First-principles data

NaSr2Ni4Al2Si2 (P4/mmm) was studied in DFT (r2SCAN), where its mass per unit volume equals 4.07 g/cm3, its E_hull (compound itself excluded from the hull) equals 33 meV atom⁻¹, its E_coh equals 4.13 eV per atom and its density of states at the Fermi level equals 0.60 per eV per atom.

Tc2MnPd3 (P-62m) was studied in DFT (r2SCAN), where its largest site-resolved magnetic moment equals 3.81 μ_B, its magnetization equals 0.00 T, its magnitude of the spin polarisation P at the Fermi energy equals 0.00 % and its energetic preference for ferromagnetism over the lowest-lying alternative ordering equals -52 meV per magnetic atom.